When a 2D Al2O3 monolayer of the α-In2Se3 structure type (uniform polarization reversal at fixed lattice, at the transition state) is calculated with r2SCAN+rVV10 (remark: not checked against measurements), the shortest Al-O distance (Al with 6 neighbors) is 1.76 Å and the longest Al-O distance (Al with 6 neighbors) is 2.71 Å.
When Ni(Me-amd)2 adsorbed on Al-terminated Ni2Al3(10-11) (Me-amd: N,N'-dimethylacetamidinate) is calculated with RPBE//rev-vdW-DF2 (remark: the same calculation in rev-vdW-DF2 missed its lab check; some starts fell apart, so it may be short-lived), the adsorption energy (negative if bound) is -3.20 eV and the formation energy (against Ni(s), CH4(g), NH3(g) and H2(g)) is 8.89 eV.